Computed values

optB88-vdW//r2SCAN+rVV10 predicts that the reaction MoOF3* + H2 → MoHOF2* + HF on O-MoOF$_{3}$*-bearing amorphous HfO$_{2}$ surface with 6.7 OH per nm², made by O-H* + MoOF$_{4}$ → O-MoOF$_{3}$* + HF (A = 1.19 nm² per cell) (remark: not checked against measurements; an unconfirmed saddle; one patch of a glass that a learned potential made; the precursor's own reaction is doubtful) has an activation barrier (from the adsorbed state) of 1.02 eV and a transition-state energy (relative to the separated reactants) of 0.92 eV. transition-state theory on optB88-vdW//r2SCAN+rVV10 gives the reaction Ru(dmbd)(CO)2* + H2 → RuH(CO)2(dmbd·H)* on wurtzite CoO(0001) with 5.7 bridging OH per nm² (a model of cobalt's native oxide), carrying the product of Ru(dmbd)(CO)3 → Ru(dmbd)(CO)2* + CO (1.40 nm² slab cell, gas phase at 10 Pa) (remark: not checked against measurements; the product can fall back, so it assumes a further step that takes 1 s; this method nearly closes the oxide's gap) a log10 of the net rate per site in s⁻¹, ignoring competing reactions (150 °C) of -15.1, a log10 of the net rate per site in s⁻¹, ignoring competing reactions (250 °C) of -11.7, a log10 of the net rate per site in s⁻¹, ignoring competing reactions (350 °C) of -9.5 and a log10 of the net rate per site in s⁻¹, ignoring competing reactions (450 °C) of -8.7. r2SCAN+rVV10 gives the reaction WF6 → WF5* + F* at a full inhibitor layer of bis(dimethylamino)dimethylsilane (bound by SiMe2(NMe2)2 → SiC4H12N* + C2H6N*; 1.3 per nm²) on clean tungsten (110) surface (A = 1.48 nm² per cell) (remark: the inhibitors move aside, over an unknown barrier) a Bader charge of the reacting F atom at the transition state of -0.75 e. transition-state theory on HSE06-D3(BJ)//r2SCAN+rVV10 predicts that the reaction Mo(PhEt)2 → Mo(PhEt)* + PhEt (Mo(PhEt)2 = bis(ethylbenzene)molybdenum) on amorphous SiO$_{2}$ with Si-bound CH$_{3}$ groups at an areal density of 4.1 nm⁻² (1.45 nm² slab cell, gas phase at 10 Pa) (remark: r2SCAN+rVV10 missed its lab check on sticking probabilities; a higher saddle may lie on the way; a lower path may exist; an unconfirmed saddle; from a constrained structure, not a true saddle; may include the release of crowding strain; one patch of a glass that a learned potential made; the slab may have a lower form) has a log10 of the net rate per site in s⁻¹, ignoring competing reactions (150 °C) of -20.8, a log10 of the net rate per site in s⁻¹, ignoring competing reactions (250 °C) of -15.9, a log10 of the net rate per site in s⁻¹, ignoring competing reactions (350 °C) of -12.6 and a log10 of the net rate per site in s⁻¹, ignoring competing reactions (450 °C) of -10.2. ωB97M-V//r2SCAN+rVV10 gives the reaction N-H* + HfCp(NMe2)3 → N-Hf(C5H5)(NMe2)2* + HNMe2 (HfCp(NMe2)3 = (cyclopentadienyl)tris(dimethylamido)hafnium) on (0001)-oriented β-Si$_{3}$N$_{4}$ surface functionalized with chlorine at 6.0 atoms/nm² and NH at 6.0 groups/nm² (A = 1.50 nm² per cell) (remark: r2SCAN+rVV10 missed its lab check on barriers; a higher saddle may lie on the way; an unconfirmed saddle) an activation barrier (from the adsorbed state) of 3.37 eV and a transition-state energy (relative to the separated reactants) of 2.64 eV. transition-state theory on HSE06-D3(BJ)//r2SCAN+rVV10 predicts that the reaction [C2H5O]* + MoF6 → F* + [C2H5O]MoF5 at a full inhibitor layer of ethanol (bound by EtOH + OH* → C2H5O* + H2O; 5.4 per nm²) on amorphous Al2O3 with 7.2 OH per nm² (1.11 nm² cell, gas at 10 Pa) (remark: not checked against measurements; a higher saddle may lie on the way; from a constrained structure, not a true saddle; one patch of a glass that a learned potential made; the slab has a lower form; with estimated vibrations) has a log10 of the net rate per site in s⁻¹, ignoring competing reactions (250 °C) of -0.6, a log10 of the net rate per site in s⁻¹, ignoring competing reactions (400 °C) of -0.8 and a log10 of the net rate per site in s⁻¹, ignoring competing reactions (550 °C) of -0.9. transition-state theory on optB88-vdW//r2SCAN+rVV10 gives the reaction HfCp(NMe2)3 → C11H22HfN3* + H* (by C-H scission; HfCp(NMe2)3 = (cyclopentadienyl)tris(dimethylamido)hafnium) at a full inhibitor layer of (dimethylamino)dimethyl(octyl)silane (bound by SiMe2(nOct)(NMe2) → SiC12H28N* + ½ H2; 1.9 per nm²), less one molecule per cell, on clean ruthenium (0001) surface (1.57 nm² slab cell, gas phase at 10 Pa) (remark: not checked against measurements; assumes that the H is carried off; the reference layer relaxed to a lower form; with estimated vibrations) a log10 of the net rate per site in s⁻¹, ignoring competing reactions (150 °C) of -3.2, a log10 of the net rate per site in s⁻¹, ignoring competing reactions (250 °C) of -2.9 and a log10 of the net rate per site in s⁻¹, ignoring competing reactions (350 °C) of -3.5. transition-state theory on rev-vdW-DF2//r2SCAN+rVV10 predicts that the reaction Ru(tmm)(CO)3 → C7H5O3Ru* + H* (by C-H scission; Ru(tmm)(CO)3 = tricarbonyl(trimethylenemethane)ruthenium) at a full inhibitor layer of pyridine (bound by pyridine → C5H4N* + ½ H2; 4.2 per nm²) on clean platinum (111) surface (1.67 nm² slab cell, gas phase at 10 Pa) (remark: not checked against measurements; the inhibitors move aside, over an unknown barrier; with estimated vibrations) has a Arrhenius activation energy of the reaction from the adsorbed state (250 °C) of 1.93 eV, a log10 of the rate constant of the reaction from the adsorbed state in s⁻¹ (250 °C) of -6.8, a log10 of the reverse rate constant in s⁻¹ (250 °C) of 7.1 and a log10 of the reaction probability per collision (250 °C) of -21.3. transition-state theory on rev-vdW-DF2//r2SCAN+rVV10 gives the reaction 2 C2H5S* → C4H10S* + S* at a full inhibitor layer of ethanethiol (bound by EtSH → C2H5S* + ½ H2; 5.0 per nm²) on bare (100) face of TiN (A = 1.78 nm² per cell) (remark: r2SCAN+rVV10 missed its lab check on layers' densities and losses; with estimated vibrations) a Arrhenius activation energy of the forward reaction (250 °C) of 1.42 eV, a log10 of the rate constant of the forward reaction in s⁻¹ (250 °C) of -0.5 and a log10 of the forward rate per site in s⁻¹, ignoring the reverse reaction (250 °C) of -0.5. transition-state theory on rev-vdW-DF2//r2SCAN+rVV10 (no better than guessing on published processes) predicts that the initial uptake of SiH3Cl with no inhibitor on bare Si(100), with buckled dimers (p(2×2)) versus amorphous HfO2 with 6.7 OH per nm² (precursor at 10 Pa) (remark: this method missed its lab check on sticking probabilities; first steps on ideal surfaces, not a film's selectivity; one patch of a glass that a learned potential made; the limits are for a further step that takes 1 s or no time; this approach missed its lab check on selectivity; uptake on HfO2 may be too low) has a lower limit of log10 of the uptake rate on bare Si over that on HfO2 (400 °C) of -0.2, a lower limit of log10 of the uptake rate on bare Si over that on HfO2 (500 °C) of -0.3, a lower limit of log10 of the uptake rate on bare Si over that on HfO2 (600 °C) of -1.2, a upper limit of log10 of the uptake rate on bare Si over that on HfO2 (400 °C) of 5.0, a upper limit of log10 of the uptake rate on bare Si over that on HfO2 (500 °C) of 4.3 and a upper limit of log10 of the uptake rate on bare Si over that on HfO2 (600 °C) of 4.0. transition-state theory on optB88-vdW//r2SCAN+rVV10 predicts that the reaction O-H* + Hf(MeCp)2Me(OMe) → O-Hf(MeCp)2Me* + MeOH (Hf(MeCp)2Me(OMe) = methoxo(methyl)bis(methylcyclopentadienyl)hafnium) on Si(100)-(2×1), with one OH and one H on each dimer, and every OH on the same side of the row (1.18 nm² cell, gas at 10 Pa) (remark: r2SCAN+rVV10 missed its lab check on sticking probabilities) has a Arrhenius activation energy of the reaction from the adsorbed state (250 °C) of 0.41 eV, a log10 of the rate constant of the reaction from the adsorbed state in s⁻¹ (250 °C) of 7.6, a log10 of the reverse rate constant in s⁻¹ (250 °C) of 6.4 and a log10 of the reaction probability per collision (250 °C) of -1.8. transition-state theory on r2SCAN+rVV10 predicts that the reaction MoF6 → MoF5* + F* at a full inhibitor layer of 3-hexyne (bound by hexyne → C6H9* + ½ H2; 3.3 per nm²) on clean molybdenum (110) surface (1.54 nm² slab cell, gas phase at 10 Pa) (remark: not checked against measurements; from a constrained structure, not a true saddle; the adsorbed precursor is ionized, so this holds only at about one per cell; the rate leaves out the wait in a deeper state, so may be far too fast; the top may be a constrained point on the way into the layer; with estimated vibrations) has a Arrhenius activation energy of the reaction from the adsorbed state (400 °C) of 0.73 eV and a log10 of the forward rate per site in s⁻¹, ignoring the reverse reaction (400 °C) of 4.1.